HfTi₃N₄ (#65), Pb substituting for Ti (site 2 of 2), x_Pb = 16.7% by PBE => density of states within about 0.4 eV of the Fermi energy 0.498 states/eV per atom
Sc2AgGeN4 (P-6m2), Mo substituting for Sc, 1 in 8 by PBEsol => cell length a 3.590 Å, unit-cell parameter c 9.190 Å, average distance from the dopant site to its 5 nearest neighbors 1.998 Å, relative variation of the volume per atom 0.463 %
ScGeBiTe₄ (#160), Ti substituting for Sc, on 1 of 4 sublattice sites by r²SCAN+rVV10 => total spin moment per cell 0.998 μB, largest single-site spin moment (m_max) 0.900 μB
AlN (aluminum nitride) (#225), (110) surface, 4.3 Å thick film by PET-OMat-S (machine-learned potential) => surface energy 3.33 J/m2
B2 MgAu (#221), (110) surface, 6.9 Å thick film by PBE => density of states within about 0.2 eV of the Fermi energy 0.414 states/eV per atom
3R-niobium disulfide, two-dimensional structure, N = 3 layers by PBE+D3(BJ) => density of states within about 0.2 eV of the Fermi energy 0.846 states/eV per atom
WNbSe₂Te₂ (#156), Bi substituting for Nb, on 1 of 4 sublattice sites by r²SCAN+rVV10 (remark: doubtful: it includes the strain energy of another functional's geometry) => ΔE_sub 3.54 eV
MoRu (#187), neutral Ru vacancy, 36-atom supercell by PBE => average outward breathing displacement of the defect's nearest neighbours -0.006 Å, max. displacement of host atoms 0.052 Å
dyscrasite (Ag₃Sb) (#25), Mg substituting for Ag (site 3 of 3), on 1 of 24 sublattice sites by PET-OMat-S (machine-learned potential) => ΔE_sub -0.55 eV
perovskite yttrium chromite, (100) surface, 11.2 Å thick film by PBE (remark: not the ground state) => largest single-site spin moment (m_max) 2.744 μB
Sn₂SSe₃ (#6), two-dimensional structure, 1-layer slab by rev-vdW-DF2 (remark: doubtful) => ionization energy 6.28 eV
Ge₅C (#2) by PBE+rVV10L => density of states within about 0.4 eV of the Fermi energy 0.110 states/eV per atom
InGa4P5 (Cm) by r2SCAN => CBM effective mass 0.31 m0
PbSnO2 (P4mm), sheet, 1 layer by HSE06@PBE => calculated Eg 3.43 eV
WMo₃O₁₂ (#38), two-dimensional structure, 1-layer slab by HSE06@PBE => calculated minimum direct energy gap 2.549 eV
Cu₂ScGaO₄ (#164) by HSE06 => calculated width of the largest electronic gap close to EF 2.361 eV, calculated HOMO-LUMO energy gap ΔEHL 2.361 eV
MgInAlO₄ (#74), Zn substituting for Al, on 1 of 4 sublattice sites by SCAN (remark: doubtful: it includes the strain energy of another functional's geometry) => ΔE_sub 5.99 eV
dhcp Co (P63/mmc), (0001) surface, 13.9 Å film by rSCAN => density of states within about 0.2 eV of the Fermi energy 0.711 states/eV per atom, spin polarization P close to the Fermi level -64.27 %, largest single-site spin moment (m_max) 1.945 μB
GaAlBAs3 (P3m1), (11-20) surface, 9.6 Å film by HSE06@PBE => calculated Eg 1.20 eV
CdH2O2 (P-3m1), sheet, 4 layers by LDA => ionization energy 4.41 eV
Cu₂TlS₂ (#139), (101) surface, 10.7 Å thick film by PBEsol => workfunction 5.31 eV
Fe₂CoPd (#123), (110) surface, 3.9 Å thick film by LDA (remark: doubtful: it includes the strain energy of another functional's geometry) => surface energy 2.64 J/m2
InGaS₂ (#31), P substituting for S (next to 2 Ga and 1 In), on 1 of 16 sublattice sites by PBE (remark: doubtful: it includes the strain energy of another functional's geometry) => ΔE_sub 2.08 eV
NiP₂O₆ (nickel metaphosphate) (#162), (112̄0) surface, 9.0 Å thick film by PBEsol (remark: not the ground state) => largest single-site spin moment (m_max) 1.612 μB
RbF (rubidium fluoride) (#225), (001) surface, 5.5 Å thick film by LDA => electron affinity χ 0.97 eV
InAg₃ (#139), (100) surface, 6.3 Å thick film by optB88-vdW => workfunction 4.19 eV
AuSn₃ (#123), (110) surface, 4.2 Å thick film by PBEsol (remark: doubtful) => density of states within about 0.2 eV of the Fermi energy 0.671 states/eV per atom
Pt₃Au₂Ag (#38) by PBEsol => density of states within about 0.4 eV of the Fermi energy 0.538 states/eV per atom
PdNiSi₂ (#11) by r2SCAN => density of states within about 0.2 eV of the Fermi energy 0.300 states/eV per atom
ScAlN₂ (#156), C substituting for N (site 2 of 6), on 1 of 18 sublattice sites by MACE-MPA-0 (machine-learned potential) => ΔE_sub 4.13 eV
ScAlO₃ (scandium aluminate) (#161) by rigid-ion Morse (force field) (remark: without LO-TO splitting) => highest-frequency Γ mode without LO–TO splitting 826 cm^-1
CaMn2PAs (P3m1), (11-20) surface, 7.5 Å film by LDA => workfunction 3.98 eV